Simulation summary

Within BLYP+D3(BJ), ordered Mg0.4Hg0.4Zn0.2S [Cm] is found to have a formation energy from the elements of -1.18 eV/atom.